## Y2Sc4Te9 (space group P-3c1, trigonal)
r2SCAN+rVV10 results
energy above the convex hull: 52 meV atom⁻¹
crystal binding energy relative to isolated atoms: 4.68 eV per atom
density: 5.24 g/cm3
formation enthalpy with spin-orbit coupling: -1.462 eV per atom

## Ac2Mn2S5 (space group C2/m, monoclinic)
r²SCAN results
energy above the convex hull: 9 meV atom⁻¹
crystal binding energy relative to isolated atoms: 5.04 eV per atom
density: 5.71 g/cm3
formation enthalpy with spin-orbit coupling: -1.894 eV per atom